| crystal | case | theory | remark | result |
|---|---|---|---|---|
| amorphous SiO2 with 4.1×10¹⁴ OH/cm² | tricarbonyl(trimethylenemethane)ruthenium adsorbed on a full inhibitor layer of tris(dimethylamino)(methyl)silane (bound by SiMe(NMe2)3 + H* → SiC5H15N2* + C2H7N; 1.4 per nm²), less one molecule per cell,, 1.45 nm² cell | transition-state theory on ωB97M-V//r2SCAN+rVV10 | not checked against measurements; one patch of a glass that a learned potential made; the slab has a lower form; with estimated vibrations | kB T² d ln k_des/dT for molecular desorption at 250 °C 0.74 eV; log10 of the rate coefficient for molecular desorption in s⁻¹ at 150 °C 8.8; log10 of the rate coefficient for molecular desorption in s⁻¹ at 250 °C 10.5; log10 of the rate coefficient for molecular desorption in s⁻¹ at 350 °C 11.6 |
| amorphous Al2O3 with 7.2×10¹⁴ OH/cm² | Mo(CO)6 adsorbed on a full inhibitor layer of CF3COOH (bound by CF3COOH + OH* → C2O2F3* + H2O; 3.6 per nm²), 1.11 nm² cell | transition-state theory on ωB97M-V//r2SCAN+rVV10 | not checked against measurements; one patch of a glass that a learned potential made; the slab has a lower form; with estimated vibrations | kB T² d ln k_des/dT for molecular desorption at 250 °C 0.54 eV; log10 of the rate coefficient for molecular desorption in s⁻¹ at 150 °C 10.0; log10 of the rate coefficient for molecular desorption in s⁻¹ at 250 °C 11.2; log10 of the rate coefficient for molecular desorption in s⁻¹ at 350 °C 12.1 |
| amorphous Si3N4 with 4.3 NH2 and 4.3 NH per nm² | MoO2Cl2 adsorbed on a full inhibitor layer of pivalic acid (bound by tBuCOOH + NH2* → C5H9O2* + NH3; 3.4 per nm²), less one molecule per cell,, 1.16 nm² cell | transition-state theory on r2SCAN+rVV10 | not checked against measurements; one patch of a glass that a learned potential made; the slab has a lower form; with estimated vibrations | kB T² d ln k_des/dT for molecular desorption at 400 °C 1.02 eV; log10(A_des / s⁻¹) for molecular desorption at 400 °C 19.0; log10 of the rate coefficient for molecular desorption in s⁻¹ at 250 °C 9.1; log10 of the rate coefficient for molecular desorption in s⁻¹ at 400 °C 11.3; log10 of the rate coefficient for molecular desorption in s⁻¹ at 550 °C 12.7 |
| clean (100) surface of TiN | MoOF4 adsorbed on a full inhibitor layer of butanethiol (bound by BuSH → C4H9S* + ½ H2; 5.6 per nm²), less one molecule per cell,, 1.78 nm² cell | transition-state theory on rev-vdW-DF2//r2SCAN+rVV10 | not checked against measurements; it binds more strongly between the inhibitors; the adsorbed precursor is ionized, so this holds only at about one per cell; the reference layer relaxed to a lower form; with estimated vibrations | kB T² d ln k_des/dT for molecular desorption at 400 °C 0.50 eV; log10 of the rate coefficient for molecular desorption in s⁻¹ at 250 °C 11.1; log10 of the rate coefficient for molecular desorption in s⁻¹ at 400 °C 12.2; log10 of the rate coefficient for molecular desorption in s⁻¹ at 550 °C 12.8 |
| pristine W(110) | tricarbonyl(1,3-cyclohexadiene)ruthenium adsorbed, 1.13 nm² cell | transition-state theory on optB88-vdW//r2SCAN+rVV10 | not checked against measurements | kB T² d ln k_des/dT for molecular desorption at 250 °C 4.72 eV; log10 of the rate coefficient for molecular desorption in s⁻¹ at 150 °C -34.6; log10 of the rate coefficient for molecular desorption in s⁻¹ at 250 °C -23.8; log10 of the rate coefficient for molecular desorption in s⁻¹ at 350 °C -16.5; log10 of the rate coefficient for molecular desorption in s⁻¹ at 450 °C -11.3 |
| bare Ru(0001) | bis(ethylcyclopentadienyl)ruthenium adsorbed on a full inhibitor layer of ethanethiol (bound by EtSH → C2H5S* + ½ H2; 6.3 per nm²), less one molecule per cell,, 1.57 nm² cell | transition-state theory on optB88-vdW//r2SCAN+rVV10 | not checked against measurements; with estimated vibrations | kB T² d ln k_des/dT for molecular desorption at 250 °C 0.67 eV; log10 of the rate coefficient for molecular desorption in s⁻¹ at 150 °C 10.3; log10 of the rate coefficient for molecular desorption in s⁻¹ at 250 °C 11.8; log10 of the rate coefficient for molecular desorption in s⁻¹ at 350 °C 12.8 |
| unpassivated a-HfO2 slab without adsorbates | MoO2Cl2 adsorbed on a full inhibitor layer of (dimethylamino)trimethylsilane (bound by SiMe3(NMe2) → SiC3H9* + C2H6N*; 0.8 per nm²), 1.19 nm² cell | transition-state theory on rev-vdW-DF2//r2SCAN+rVV10 | not checked against measurements; one patch of a glass that a learned potential made; with estimated vibrations | kB T² d ln k_des/dT for molecular desorption at 400 °C 1.12 eV; log10 of the rate coefficient for molecular desorption in s⁻¹ at 250 °C 6.2; log10 of the rate coefficient for molecular desorption in s⁻¹ at 400 °C 8.7; log10 of the rate coefficient for molecular desorption in s⁻¹ at 550 °C 10.2 |
| pristine Mo(110) | Mo(CO)6 adsorbed on a full inhibitor layer of hexanethiol (bound by HexSH → C6H13* + S* + ½ H2; 2.6 per nm²), 1.54 nm² cell | transition-state theory on r2SCAN+rVV10 | not checked against measurements; with estimated vibrations | kB T² d ln k_des/dT for molecular desorption at 250 °C 0.50 eV; log10(A_des / s⁻¹) for molecular desorption at 250 °C 16.4; log10 of the rate coefficient for molecular desorption in s⁻¹ at 150 °C 10.4; log10 of the rate coefficient for molecular desorption in s⁻¹ at 250 °C 11.6; log10 of the rate coefficient for molecular desorption in s⁻¹ at 350 °C 12.4 |
| pristine Cu(111) | bis(ethylcyclopentadienyl)ruthenium adsorbed on a full inhibitor layer of pyrrole (bound by pyrrole → C4H4N* + ½ H2; 4.0 per nm²), less one molecule per cell,, 1.48 nm² cell | transition-state theory on optB88-vdW//r2SCAN+rVV10 | not checked against measurements; with estimated vibrations | kB T² d ln k_des/dT for molecular desorption at 250 °C 1.14 eV; log10 of the rate coefficient for molecular desorption in s⁻¹ at 150 °C 4.7; log10 of the rate coefficient for molecular desorption in s⁻¹ at 250 °C 7.3; log10 of the rate coefficient for molecular desorption in s⁻¹ at 350 °C 9.0 |